First-principles data

Cl on Al's site in Al3Ta [I4/mmm] (the 2b Al site, D022 structure) was studied in RPBE (remark: not checked against measurements), where its formation energy relative to the most stable Cl site in the extreme Al-rich limit, where a native defect has zero formation energy equals 2.48 eV, its formation energy relative to the most stable Cl site in the extreme Ta-rich limit, where a native defect has zero formation energy equals 0.00 eV and its defect formation energy relative to the lowest-energy Cl site, with chemical potentials halfway between their extremes equals 1.14 eV. Within r²SCAN with HSE06 band edges, the point defect Ru_Y in bixbyite yttrium oxide (on the 8a site with 6 O neighbours at a mean 2.28 Å) (remark: not converged with the cell's size; less sure for a partly filled d or f shell; a charge may not be stable; an unsure finite-size correction; the carriers may be the host's own; the host's gap may be too narrow) is found to have a trap level E_t − E_v (4+/3+) of 0.00 eV and a trap depth E_c − E_t (4+/3+) of 5.65 eV. Cl on As's site in cubic BAs [F-43m] (neutral, 2 unpaired electrons, 1e20 defects/cm³) was studied in HSE06 (partly with r²SCAN force constants) + T-matrix and Boltzmann transport (remark: the same calculation in r2SCAN missed its lab check; leaves out scattering by the defect's spin or reorientation; from a small supercell, whose images affect the defect strongly), where its κ_L at 200 K equals 184 W/m-K, its κ_L at 400 K equals 116 W/m-K and its κ_L at 600 K equals 94.0 W/m-K. the gas-phase reaction YCl2(NHtBu) → YCl2 + NHtBu was studied in ωB97M-V//PBE0-D3(BJ) (remark: not checked against measurements), where its bond dissociation enthalpy (BDE) at 298 K equals 402.8 kJ mol⁻¹, its reaction free energy at 298 K and 1 bar equals 349 kJ mol⁻¹, its reaction free energy at 500 K and 1 bar equals 310 kJ mol⁻¹ and its reaction free energy at 700 K and 1 bar equals 270 kJ mol⁻¹. The point defect O_i in Ge (germanium) (at the measured lattice, charge 0, C1 but nearly C2 symmetry, local vibrational mode: the highest of 2, an asymmetric Ge-O-Ge stretch) was studied in r2SCAN, where its harmonic ¹⁶O → ¹⁸O isotope shift for the defect O atom equals -44.4 cm-1. an extra H atom in amorphous TiN (in one cell, at the highest saddle of the easiest endless path, with nearby atoms N 1.40, Ti 1.78, Ti 2.26 Å away, without zero-point energy) was studied in RPBE on rescaled r²SCAN geometries (remark: not checked against measurements; for H in metallic glasses such barriers are mostly above the measured ones; a learned potential made the glass), where its per-atom activation energy of the permeation coefficient with H2 gas as the reference state equals 1.38 eV and its diffusion energy barrier equals 1.75 eV. Within PBE0-D3(BJ)//ωB97X-D3(BJ), the vapor-phase elimination of atomic O from RuOF3 to give RuF3 (remark: not checked against measurements) is found to have a BDE(0 K) of 3.82 eV. Within B2GP-PLYP-D3(BJ)//ωB97X-D3(BJ), the gas-phase dissociative ionization e⁻ + IrO4 → IrO3⁺ + O + 2 e⁻ (remark: not checked against measurements) is found to have a thermodynamic threshold energy at 0 K of 13.04 eV. The reaction RuO4 → RuO3* + O* at a full inhibitor layer of butyl(dimethylamino)dimethylsilane (bound by SiMe2(nBu)(NMe2) → SiC8H20N* + ½ H2; 1.9 per nm²) on bare ruthenium(0001) (1.57 nm² cell) was studied in r²SCAN+rVV10 (remark: not checked against measurements; the inhibitors move aside, over an unknown barrier), where its energy of the adsorbed products relative to the separated reactants equals -4.97 eV. The reaction La-O + H2O → La-OH + H-O of one molecule with one La-O bond in amorphous phase of LaAlO3 (at one 2.67 Å bond picked as typical, with the attacked La bonded to 7 O, and the leaving O to 1 Al and 3 La at angles of 100°, 102° and 103° to the bond) was studied in r²SCAN+rVV10 (remark: this method missed its lab check on reaction energies; a learned potential made the glass; other bonds change too; the search is unsure in glasses with a metal; the molecule falls apart with no barrier; includes a lasting rearrangement of the glass), where its ΔG_r (T = 25 °C, p_i = 1 bar for every gas) equals 0.25 eV, its ΔG_r (T = 400 °C, p_i = 1 bar for every gas) equals 0.93 eV and its ΔG_r (T = 900 °C, p_i = 1 bar for every gas) equals 1.81 eV. The reaction Si-O + H2O → Si-OH + H-O of one molecule with one Si-O bond in amorphous Si4O5N2 (at one 1.62 Å bond picked as typical, with the attacked Si bonded to 4 O, and the leaving O to 2 Si at an angle of 128° to the bond) was studied in r²SCAN on r²SCAN+rVV10 geometries (remark: barely checked against measurements; a learned potential made the glass; probably about 0.2 eV too low, to judge by coupled cluster on molecules; the highest of 2 saddles), where its relative TS energy ΔE_TS (w.r.t. the gas-phase reactant and guest-free glass) equals 1.83 eV and its activation energy relative to the molecule's lowest-energy state next to the bond equals 2.10 eV. The reaction O-H* + O-Zr(C5H5)(NMe2)2* → (O)2Zr(C5H5)(NMe2)* + HNMe2 (later ligand exchange; following O-H* + ZrCp(NMe2)3 → O-Zr(C5H5)(NMe2)2* + HNMe2; the grafted Zr is bonded to two O of the surface) on a-InGaZnO4 surface, OH coverage 6.9 nm⁻² (1.16 nm² cell) was studied in RPBE//r²SCAN+rVV10 (remark: r2SCAN+rVV10 missed its lab check on barriers; a higher saddle may lie on the way; may be largely strain; one patch of a glass that a learned potential made), where its activation energy E_a equals 1.32 eV, its E_b,rev referenced to the adsorbed products equals 0.56 eV and its maximum uphill energy along the full pathway through desorption, from any state to any later one equals 1.32 eV. Within ωB97X-D3(BJ), gaseous CFCl3 (name: trichlorofluoromethane) is found to have an interatomic distance d(C-F) of 1.342 angstrom, a central atom–ligand distance d(C–Cl) of 1.758 angstrom, a Cl–C–Cl valence angle of 110 °, a smallest Cl–C–F bond angle of 108 ° and a largest chlorine–carbon–fluorine bond angle of 109 °. the reaction W(C6H6)(CO)2(g) + e⁻ → W(CO)2⁺(g) + C6H6(g) + 2e⁻ was studied in B2GP-PLYP-D3(BJ)//ωB97X-D3(BJ) (remark: not checked against measurements; a ground state's spin is unsure), where its thermodynamic threshold energy at 0 K equals 11.33 eV. an O vacancy near the SiO2/strained-Si0.75Ge0.25(110) interface, strain set by Si (5.5 Å into the amorphous SiO2 from interface 2, at a site bonded to 2 Si) was studied in r2SCAN (remark: one site in one model; shallow levels aren't counted), where its defect charge q stable over the whole Si0.75Ge0.25 bandgap equals 0.00 e. WF6 adsorbed on a full inhibitor layer of bis(dimethylamino)dimethylsilane (bound by SiMe2(NMe2)2 + H* → SiC4H12N* + C2H7N; 2.1 per nm²) on amorphous SiO2 with 4.1 OH per nm² (1.45 nm² cell) was studied in r²SCAN+rVV10 (remark: one patch of a glass that a learned potential made; the slab has a lower form), where its minimum F(molecule)–Si(surface) distance equals 3.15 angstrom, its vertical distance of the precursor's W above the undisturbed layer's highest heavy atom equals 0.1 angstrom and its net Bader charge on the adsorbed molecule equals -0.08 e.